DFT results

Task: estimate the r2SCAN+rVV10//rev-vdW-DF2 result for the reaction CH2NH* → CHNH* + H* on Mo(321) (remark: the same calculation in rev-vdW-DF2 missed its lab check).
Answer: ETS − EIS, with the adsorbed reactant as initial state 0.49 eV and Ea,app (from the gas-phase reactant) -2.47 eV

Q: What does rev-vdW-DF2 give for the breakup of surface-bound CCHCHCCHC into adsorbed CHCCHCHC and a C adatom on the (111) face of rhodium already carrying 4.0 nitrogen atoms per square nanometer (A = 1.01 nm²) (remark: this method missed its lab check on clean surfaces' barriers; the layer rearranges into a higher form than its reference, and a lower one may exist)?
A: The ETS − EIS, with the adsorbed reactant as initial state is 1.50 eV, the reverse activation barrier from the separately adsorbed products is 1.20 eV and the transition-state destabilisation relative to the clean surface, both energies referenced to the gas (positive = less stable) is 1.03 eV.

Q: What does RPBE//rev-vdW-DF2 give for the reaction Ru(C2H5)Cp(CO)2* → RuCp(CO)2* + C2H5* on Ru(0001) precovered with 7.5 H per nm² (A = 1.59 nm²)?
A: The ETS − EIS, with the adsorbed reactant as initial state is 0.76 eV, the Ea,app (from the gas-phase reactant) is 0.72 eV and the transition-state destabilisation relative to the clean surface, both energies referenced to the gas (positive = less stable) is 0.42 eV.